NiW3Ti2 (space group C2, No. 5) by PBEsol => mean atomic volume 15 Å³/atom